## non-crystalline TiSi₂O₆, one Ne atom, at one cell's lowest site, centred 3.12 Å from the nearest atom of the undisturbed glass, closest contact Ne to O 3.12 Å, at rest
r2SCAN+rVV10 results
remark: a learned potential made the glass
Bader charge of Ne: -0.01 e
largest displacement of an atom of the glass: 0.02 Å
strain energy of the glass: 0.00 eV